crystal & functional & shortest bond from adsorbate C to surface Ru [Å] & longest C-C bond length within the adsorbate [Å] \\
\hline
CCHC(CC)CHCHCC adsorbed on Ru(0001) & rev-vdW-DF2 & 1.97 & 1.48 \\